Simulation summary

compound, symmetry, case, method, remark, result
In4AlPAs4, "R3m, No. 160", -1% axial strain in the [11-20] direction, r2SCAN, -, lowest q = 0 optical phonon frequency ν_opt (minus sign if imaginary) 34.70 cm⁻¹
InVSe2, "P-6m2, No. 187", -, OFR2, -, enthalpy of formation -0.65 eV/atom
Pt2AuLi3, P4/mmm, at 3 GPa, vdW-DF-C09, -, calculated band-gap energy 0.00 eV
MnFeSi8, "Cmmm, No. 65", -, HSE06, doubtful, average volume per atom 14.2 Å³ per atom
BaSrBi2O2Te3, Cm, -, r2SCAN, doubtful, electron effective mass 0.40 m_e
Pb4Cd2Se5Te, "P-3m1, No. 164", -, r2SCAN, -, average volume per atom 28.0 Å³ per atom
TiNbZn6, "P4/mmm, No. 123", -, PBEsol, -, intrinsic resistivity at 300 K 23.1 micro-ohm cm
1T-NbSe2, P-3m1, -, optPBE-vdW, -, lowest q = 0 optical phonon frequency ν_opt (minus sign if imaginary) 142.6 cm⁻¹
ScHfCuZn, "P4mm, No. 99", -, r2SCAN, doubtful, Fermi velocity averaged over the Fermi surface 2.332 10⁵ m/s
Rh2CuGe, "P4/mmm, No. 123", -, r2SCAN+rVV10, -, mean density of states in a window of roughly ±0.2 eV centred on EF 0.622 states/eV per atom; Fermi velocity averaged over the Fermi surface 2.952 10⁵ m/s
TaNbAsSb, "Pmm2, No. 25", -, PET-OMAD-S (machine-learned potential), -, shear modulus (VRH average) 72.79 GPa; modulus of elasticity (Hill average) 188.6 GPa; Poisson's ratio (Voigt–Reuss–Hill average) 0.295; longitudinal sound speed in the polycrystalline material 4.933 km s⁻¹; vt (polycrystal) 2.659 km s⁻¹; θD^el 331.4 K
SbGa2B2P5, "R3m, No. 160", pressurized to 1.5 GPa, r2SCAN+D4+SOC, -, mean density of states in a window of roughly ±0.2 eV centred on EF 0.226 states/eV per atom
ZrNb2Si2, "P4/mbm, No. 127", -, PBEsol, without LO-TO splitting, top zone-centre optical mode 456 cm⁻¹
Li2Ca2BrCl5, "P1, No. 1", -, PBEsol, -, lowest q = 0 optical phonon frequency ν_opt (minus sign if imaginary) 65.60 cm⁻¹
MnPt5, "Cmmm, No. 65", biaxially strained by +1% in the (010) plane, HISS, -, mean density of states in a window of roughly ±0.2 eV centred on EF 0.328 states/eV per atom; electron spin polarization in an energy window around EF -9.67 %; maximum atom-resolved spin moment 4.419 μB
Li2CdGeS3Se, "Cm, No. 8", -, PBEsol, -, electron effective mass 0.22 m_e
Pt2NiAl3, "R3m, No. 160", biaxially strained by +0.5% in the (11-20) plane, HSE06, -, calculated band-gap energy 0.00 eV
TlCd2BO3BrCl, "R3, No. 146", -, rSCAN, doubtful: it includes the strain energy of another functional's geometry, enthalpy of formation -1.60 eV/atom
Mg2Cd2TeS3, "Pm, No. 6", -, RS-DDH, -, calculated band-gap energy 2.38 eV
Ta5W, "P-3m1, No. 164", -, PBEsol, -, average volume per atom 17.3 Å³ per atom
FrYSe2, "R-3m, No. 166", +1.6% axial strain in the [11-20] direction, PBEsol, without LO-TO splitting, top zone-centre optical mode 198 cm⁻¹
Zr3C2As, "P63/mmc, No. 194", -, r2SCAN+D3(BJ), -, average volume per atom 15.1 Å³ per atom
Zn2TaN3, "Cmc21, No. 36", -, r2SCAN, -, average volume per atom 12.6 Å³ per atom
Hg8S6TeSe, "Pm, No. 6", -, r2SCAN, without LO-TO splitting, top zone-centre optical mode 270 cm⁻¹